* intermetallic Ca2PdAl3 [R-3m, No. 166]: r²SCAN ΔHf -0.56 eV per atom
* BaYCl5 (barium yttrium chloride) [C2/c, No. 15]: r2SCAN+rVV10 ΔHf -2.76 eV per atom
* B2O6RaTi [R-3m, No. 166]: r²SCAN ΔHf -3.03 eV per atom
* C11H16ClNO2 [P-1]: r2SCAN+rVV10 ΔHf -0.29 eV per atom
* CuAl5Se8 (copper aluminum selenide) [C2, No. 5]: r²SCAN ΔHf -0.94 eV per atom
* C13H9BF2N2S [Cc]: r2SCAN+rVV10 ΔHf -0.28 eV per atom
* C10H10O6 [P-1, No. 2]: r2SCAN+rVV10 ΔHf -0.48 eV per atom
* Fr2Pd3NpS6 [Fmmm]: r2SCAN+rVV10 ΔHf -1.13 eV per atom